B11 ZrAg (space group P4/nmm), +3.6% uniaxial strain along [110], other dimensions held; DFT (PBEsol); density of states within about 0.2 eV of the Fermi energy: 0.580 states/eV per atom; mean Fermi velocity ⟨vF⟩: 4.600 10⁵ m/s; unscreened plasma energy averaged over polarisation directions: 4.403 eV; bulk resistivity × MFP, directional mean: 13.20 10⁻¹⁶ Ω m²; ΔE vs. the undeformed cell: 14.99 meV atom⁻¹; uniaxial tensile stress (negative in compression): 6.536 GPa